- NaSScTe in No. 160, (11$\bar{2}$0)-oriented surface, 6.0 Å thin film: MS2 (remark: doubtful: it includes the strain energy of another functional's geometry) surface energy 0.7 J/m2
- antifluorite GeMg$_2$, (311)-oriented surface, 5.8 Å thin film: r2SCAN surface energy 1.3 J/m2